Calculated properties

MgFePt2 (space group P4/mmm)
functional: r²SCAN
N(EF) including spin-orbit coupling: 0.25 per eV per atom
cohesive energy per atom with spin-orbit coupling (SOC): 4.72 eV atom⁻¹